[r2SCAN] rhombohedral cesium lead trifluoride: high-frequency dielectric constant ε_∞ (r2SCAN) = 2.78
[r2SCAN] TiNF (P21/c): high-frequency dielectric constant ε_∞ (r2SCAN) = 8.21
[r2SCAN] YLiS2 (No. 164): high-frequency dielectric constant ε_∞ (r2SCAN) = 5.30
[r2SCAN] BaGeF6 (R-3m): high-frequency dielectric constant ε_∞ (r2SCAN) = 2.25
[r2SCAN] NbTiO3N (No. 2): high-frequency dielectric constant ε_∞ (r2SCAN) = 8.15
[r2SCAN] Cd2LiBr2Cl3 (No. 156): high-frequency dielectric constant ε_∞ (r2SCAN) = 3.26
[r2SCAN] Si17N21 (No. 12): high-frequency dielectric constant ε_∞ (r2SCAN) = 4.10
[r2SCAN] β-NaFeO2-type lithium selenogallate: high-frequency dielectric constant ε_∞ (r2SCAN) = 5.28
[r2SCAN] cadmium tetraphosphide (No. 14): high-frequency dielectric constant ε_∞ (r2SCAN) = 11.29
[r2SCAN] aluminum trifluoride (No. 227): high-frequency dielectric constant ε_∞ (r2SCAN) = 1.69
[r2SCAN] In4Mg5Li6Cl20 (No. 139): high-frequency dielectric constant ε_∞ (r2SCAN) = 3.31
[r2SCAN] Li3MgZn2N3 (Imm2): high-frequency dielectric constant ε_∞ (r2SCAN) = 5.58
[r2SCAN] beryllium titanate (No. 26): high-frequency dielectric constant ε_∞ (r2SCAN) = 3.75
[r2SCAN] AgCsO (No. 63): high-frequency dielectric constant ε_∞ (r2SCAN) = 3.53
[r2SCAN] Zn(NO3)2 (R-3): high-frequency dielectric constant ε_∞ (r2SCAN) = 2.89
[r2SCAN] SnBa2Cs2Te (No. 11): high-frequency dielectric constant ε_∞ (r2SCAN) = 8.22